First-principles data

| crystal | space group | system | theory | remark | result |
|---|---|---|---|---|---|
| α-cristobalite SiO2(101) with 4.9 single silanols per nm² | - | band of the Si-O stretch of OH bonded to Al and Si (one mode per cell) at the reacting site after the step O-SiMe3* + AlMe3 → O-AlMe2* + SiMe4 (earlier: SiMe3(NMe2) binds at O-H and loses NMe2 as HNMe2), 1.6 nm² cell | r²SCAN+rVV10 | the product may have lower forms | average bond length for the stretching mode 1.684 Å; Cartesian interatomic force constant along the bond 17.9 eV/Å² |
| dissociation of adsorbed Mo((CH$_3$)$_3$CN)2(N(CH$_3$)$_2$)2 into Mo((CH$_3$)$_3$CN)(N(CH$_3$)$_2$)2 and (CH$_3$)$_3$CN, both adsorbed, on molybdenum (321) precovered by 5.4 Al atoms per square nanometre | - | periodic surface cell of 1.67 square nanometres | rev-vdW-DF2 | this method missed its lab check on clean surfaces' barriers; the clean surface's value is doubtful | TS energy shift, covered minus clean surface, gas-referenced 1.68 eV |
| P-substituted 2H-MoS$_2$ (P63/mmc, 1.56% of S replaced, N_P = 5.8×10²⁰ cm⁻³) | - | layered crystal in bulk form, neutral dopant superlattice, r2SCAN+rVV10 cell parameters of the undoped host, SOC excluded | r²SCAN on r²SCAN+rVV10 geometries | the same calculation in HSE06 missed its lab check | rigid-band c-axis hole optical mass of the dopant-free host at the same carrier concentration 1.10 mₑ; Drude optical mass transverse to c for the rigid valence bands of the undoped host with the same number of holes 0.759 mₑ |
| interstitial O near the interface of amorphous HfO2 on amorphous Al2O3 | - | 0.1 Å into the amorphous Al2O3 from interface 2, bonded to 1 Al + 2 Hf + 1 O at charge 0, bonded to 1 Al + 2 Hf at charge -2 | HISS | one site in one model; not converged with the cell's size; the same calculation in HSE06 missed its lab check | effective correlation energy U_eff at charge state -1 -0.76 eV |
| ordered Ga$_{0.5}$Al$_{0.5}$Sb | P-4m2 | Ni at an interstitial site (Ni$_{i}$), alloy with ordered site occupancies | r²SCAN+rVV10 | - | Bader charge on Ni for defect charge state q = +1 -0.29 e; Bader charge on Ni for defect charge state q = 0 -0.40 e |
| ZnSe (F-43m) with As replacing 3.12% of the Se atoms (6.9×10²⁰ cm⁻³) | - | periodic dopants in the neutral charge state, lattice vectors of the r2SCAN-relaxed undoped host | r2SCAN meta-GGA | not checked against measurements | change in Fermi level penetration into the valence band caused by the spin–orbit interaction (undoped host, rigid-band model, matched hole concentration) 0.086 eV |
| ZrC | Fm-3m | Hf on Zr's site | r2SCAN meta-GGA | - | Bader charge on Hf 2.05 e; atomic magnetic moment of hafnium 0 Bohr magnetons; relaxation volume ΔV$_{rel}$ -1.2 Å³; closest Hf-C contact 2.34 Å |
| B-doped Si$_3$Ge (P-4m2, 1.04% of Si sites substituted, 3.8×10²⁰ cm⁻³) | - | ordered alloy, periodic array of neutral dopants, site beside 4 Si, at the undoped r2SCAN lattice, a competing form, moved to the site beside 2 Si and 2 Ge, site symmetry mm2 | r2SCAN meta-GGA | not checked against measurements | total energy relative to the favored structure with -42m site symmetry 0.12 eV; avg. NN bond length at the B atom 2.123 Å; distance from B to its closest neighboring atom 2.091 Å; maximum B–ligand bond length 2.154 Å; B off-centering distance 0.02 Å |
| normal Si-Si bond in the near-interface region of SiO$_2$ on (001)-oriented Si (model 2) | - | 1.9 Å into the Si from interface 1, total charge 0, reaction: Si-Si + HCl → Si-Cl + H-Si | HISS | one path at one site in one model; not checked against measurements | energy barrier from the initial state to the transition state 1.04 eV; reverse barrier 1.70 eV; reaction energy -0.65 eV |
| β-Si$_3$N$_4$(0001) functionalized with NH$_2$ at 6.0/nm² and NH at 6.0/nm² | - | band of the Hf-N stretch of NH2 bonded to Hf (mixed with the rock of CH3 bonded to N; 2 modes per cell) at the reacting site before the step N-Hf(NH2)(NMe2)2* + NH3 → N-Hf(NH2)2(NMe2)* + HNMe2 (earlier: Hf(NMe2)4 binds at N-H and loses NMe2 as HNMe2, then NH3 replaces the grafted group's NMe2 with NH2, releasing HNMe2), slab model with a cell area of 1.5 nm² | GGA-PBEsol | such values missed their lab check in r2SCAN+rVV10; less sure, as it couples to atoms that were held | intensity-weighted band center in the harmonic approximation 511 cm-1 |
| B diffusion along the (11-21)[1-100] symmetric tilt grain boundary in hcp Ru | - | - | RPBE | the same calculation in r2SCAN missed its lab check | activation energy Q for diffusion parallel to [1-100], incl. any defect formation 1.07 eV; activation energy Q for diffusion parallel to [11-2-6], incl. any defect formation 1.26 eV; activation energy difference relative to bulk diffusion, along the easiest direction -0.59 eV; ΔQ + E$_{seg}$ for the direction of lowest activation energy, with ΔQ = Q$_{gb}$ − Q$_{bulk}$ -0.91 eV |
| zinc-blende GaSb | F-43m | vanadium dopant on a Ga site, spin magnetic moments of 2 and 3 μB in charge states 0 and -1, respectively | HISS | from an extrapolated curve; such barriers missed their lab check, and real ones can be far lower | classical e⁻ capture barrier (CCD curve crossing, q$_{initial}$ = 0) 0.67 eV |
| gallium phosphide (GaP) | F-43m | Te substituting for P at the P-core Lomer edge dislocation, Burgers vector 1/2⟨110⟩, line along ⟨110⟩, glide plane (001), core structure: 5/7 ring, one defect per 15.4 Å of line | r2SCAN meta-GGA | this method missed its lab check in Si; may be much too strong, as the cell's other dislocations add to the shear; includes the potential of a charged line, which depends on the cell; the crystal between the cell's cores is strongly sheared | defect–dislocation binding energy at E$_F$ = E$_V$ + 1.14 eV, positive for attraction 0.43 eV |
| Pt(111)/amorphous Al$_2$O$_3$/Pt(111) stack | - | O atom (bonded to 3 Al at 1.84 to 2.27 Å and 1 Pt at 2.12 Å; 2.5 Å into the amorphous Al2O3 from the electrode's outer plane) in a stack | LAK ΔSCF on r²SCAN geometries | atoms' shifts narrowly missed their lab check; one small model of the interface; the shift's zero is unsure by a few tenths of an eV | O 1s peak shift toward higher binding energy from the average position in a-Al$_2$O$_3$ at 3 to 5.5 Å from the metal surface -1.14 eV |
| a-In–Ga–Zn–O with cation ratio In:Ga:Zn = 3:1:1 | - | Zn atom (bonded to 4 O; 2.15 Å from the defect) at an O vacancy (charge +2; the missing O was bonded to 2 In and 2 Zn; nearest metals Zn at 2.1 Å, In at 2.2 Å, In at 2.4 Å, Zn at 3.1 Å and In at 3.8 Å) | r2SCAN meta-GGA | such values missed their lab check; a learned potential made the glass | C_Q(⁶⁷Zn) 26.6 MHz; quadrupolar asymmetry 0.65 |
| Si(100)-(2×1), with one F on each dimer atom | - | one impact of a neutral 25 eV Ne atom, incident along the normal, on a line that passes 1.31 Å from Si 2.5 Å below the top and 0.63 Å from Si 3.9 Å below the top, slab at 0 K, depths below the host's highest atom, negative above it | r²SCAN molecular dynamics | one trajectory, not a mean | total kinetic energy of the slab atoms after 26.3 fs 0.07 eV; total kinetic energy of the slab atoms after 30.7 fs 0.14 eV; total kinetic energy of the slab atoms after 45.9 fs 6.49 eV; total kinetic energy of the slab atoms after 69.8 fs 14.34 eV; total kinetic energy of the slab atoms after 214.7 fs 4.17 eV; total kinetic energy of the slab atoms after 343.7 fs 4.16 eV |
| Ir | Fm-3m | cleavage along a (111) plane doped with S at Ir sites, 1 S per 4 primitive in-plane unit cells (planar density 3.91 × 10¹⁴ cm⁻²), electrically neutral cell, cleaved between layers initially 2.22 Å apart, S on the relaxed fracture surface | r2SCAN meta-GGA | - | vacuum work function (of the face with S) 5.32 eV |
| zinc blende ZnO with Na on 8.33% of the cation sites and Ga on 8.33% of the cation sites | - | stress-free, one quasi-random Zn40Na4Ga4O48 cell | r²SCAN+rVV10 | - | volume per cation 23.78 Å³ |
| single P-for-N substitution in a free-standing monolayer of beta-ZrNCl | - | - | HSE06 hybrid DFT | not checked against measurements | formation energy when neutral (from black P and N2 gas) 4.01 eV |
| indium gallium zinc oxide (InGaZnO$_4$) | P2/m | Mn dopant on a Ga site (Mn$_{Ga}$), Ga and Zn ordered in rows, charge -1, spin 5/2, about Cs symmetry, nucleus: O with 1 Ga at 1.84 Å, 2 Zn at 1.94 to 2.19 Å and 1 Mn at 2.07 Å, 2.07 Å from the atom with the most spin, mean of 2 alike | HSE06 hybrid DFT | - | a$_{iso}$(¹⁷O) -7.63 MHz; A$_{dip}$(¹⁷O) (A∥ = A$_{iso}$ + 2A_dip) -0.81 MHz; quadrupolar coupling constant χ of oxygen-17 -3.52 MHz; η$_{EFG}$ 0.82; atomic spin population (Voronoi partitioning) 0.065 electrons; s-orbital spin population in the atom's PAW sphere 0.004 electrons |
| aluminum-doped Zn$_2$SnO$_4$ (P$_{4122}$) (Al on 3.12% of Zn sites, 7.7 × 10²⁰ Al atoms per cm³) | - | ordered neutral dopants, site CN = 6 (O neighbors), undoped-host lattice (r2SCAN), w/o SOC | r2SCAN meta-GGA | not checked against measurements | Fermi energy E$_F$ above the conduction-band minimum (CBM) 0.960 eV |
| reaction Co(tmeda)* → Co* + tmeda* on Si-terminated CoSi2(111) precovered with 2.7 Co per nm² | - | 1.12 nm² cell, tmeda: tetramethylethylenediamine | optB88-vdW//rev-vdW-DF2 | the same calculation in rev-vdW-DF2 missed its lab check on clean surfaces' barriers; the barrier may be far too high, as the path may not begin at the reactant's lowest pose; the barrier may be far too high, as the top wasn't joined to the reactant; no saddle, as the path falls straight to the products | proposed-path barrier height above the adsorbed initial state 0.97 eV; energy of the highest point on the proposed reaction path with respect to the isolated adsorbed products 0.92 eV |
| Ge(110) surface with each topmost Ge atom bonded to one H atom | - | etch step (*Ge)(*GeH)2Ge• + CH2F2(g) → (*Ge)(*GeH)2GeF + CH2F(g) (the dangling bond taking F from CH2F2), lateral cell size: 1.36 nm² | HSE06-D3(BJ)//r²SCAN+rVV10 | not checked against measurements | reactant adsorption energy (negative if bound) -0.17 eV; overall reaction energy (isolated reactants to isolated products) 0.41 eV; reaction energy from separated reactants to adsorbed products 0.28 eV; desorption energy of the gas-phase product 0.13 eV |
| initially bare tetragonal SrTiO3(001), SrO-ended, after adsorbing 14.9 HF per nm² | - | 1.21 nm² cell | r²SCAN+rVV10 | a rebuilt layer, which a real surface needn't reach | pre-modification mean Bader charge, lifted surface Sr bonded to 6 added F 1.61 e; mean q$_{Bader}$(Sr) after modification, lifted surface Sr bonded to 6 added F atoms 1.72 e; average pre-modification Sr–O bond distance over the unbroken backbonds of lifted surface Sr coordinated to 6 added F 2.733 Å; avg. Sr–O backbond length, post-modification (intact bonds only, raised surface Sr with 6 added F attached) 2.873 Å |